| Crystal | Case | Method | Spin-up minus spin-down electron count in the atom's Voronoi cell [electrons] | net s-electron spin within the atom's projector augmented-wave sphere [electrons] | p contribution to the site's PAW-sphere spin magnetisation [electrons] |
|---|---|---|---|---|---|
| Si (silicon) | complex formed by a substitutional S impurity and an O interstitial, charge +1, spin 1/2, about C1 symmetry, nucleus: Si with 4 Si at 2.35 to 2.36 Å, 5.78 Å from the atom with the most spin | HSE06 hybrid DFT | 0.019 | 0.003 | 0.006 |